Calculated properties

Cr3Ga2 (P4/mbm) | MACE-MPA-0 (machine-learned potential) (remark: not the ground state) | average volume per atom: 14.0 Å³/atom
MgLi2SiS4 (C2) | DFT-r2SCAN | average volume per atom: 20.2 Å³/atom
WNb2Mo4 (R3m) | PET-OMAD-S (machine-learned potential) | average volume per atom: 16.4 Å³/atom
BaGd2Te3 (C2/m) | PET-OMat-S (machine-learned potential) | average volume per atom: 34.6 Å³/atom